[one-shot HSE06 on r2SCAN+rVV10 orbitals and geometries] isolated slab with 6 metal-atom layers built from bulk antipolar Pbca ZrO₂ in the (001) orientation, clean surfaces, biaxial strain ε = +3%, indices of the 10.1 × 5.3 × 5.1 Å bulk cell (remark: not checked against measurements; the k-mesh can miss a band edge): electron affinity from the bulk CBM, averaged over both surfaces = 3.53 eV
[one-shot HSE06 on r2SCAN+rVV10 orbitals and geometries] unsupported (011) nanosheet comprising 8 cationic layers of orthorhombic Pca21-HfO₂, polar axis: c, cell area: 37 Å², adsorbed H₂O: 1 per face, H⁺ moved from positive to negative face: 1 (remark: not checked against measurements; sensitive to the arrangement of H; the k-mesh can miss a band edge): electron affinity from the bulk CBM at the positive polar surface = 1.97 eV, bulk-referenced electron affinity (negative polarization face) = 1.63 eV
[HSE06 on r2SCAN+rVV10 geometries] unsupported (100) nanosheet comprising 6 cationic layers of orthorhombic Pca21-Hf₀.₅Zr₀.₅O₂, polar direction c, Hf/Zr/Hf/Zr plane sequence, each surface loses 1 O per 26 Å² cell and gains 2 Cl per O lost (remark: not checked against measurements; the k-mesh can miss a band edge): electron affinity from the bulk CBM at the positive polar surface = 4.16 eV, bulk-referenced electron affinity (negative polarization face) = 4.49 eV